Computed values

Ba4 Pt1 (space group P2/m)
functional: r2SCAN meta-GGA
remark: the magnetic order is undecided
largest atomic moment: 0.02 μB
magnetisation: 0.02 T
size of the spin polarisation at Fermi level: 10 %